First-principles data

When a Ga atom (bonded to 4 O; 3.15 Å from the defect) at an O vacancy holding two H (charge +2; as one H on metal and a hydroxyl; the missing O was bonded to 2 In and 1 Ga; nearest metals Ga at 1.8 Å, In at 2.4 Å, Zn at 2.9 Å, In at 3.0 Å and In at 3.7 Å) in amorphous phase of InGaZnO4 (270 K/ps quench) is calculated with LAK on r2SCAN geometries (remark: such values missed their lab check; a learned potential made the glass; the sign means little, as η is near 1), the C_Q (e²qQ/h) of ⁷¹Ga is -16.7 MHz.